Simulation summary

[HSE06] InGa3P4 (Amm2), Te substituting for P (next to 4 Ga), 1 in 16: calculated energy of the lowest unoccupied state relative to the highest occupied state = 0.000 eV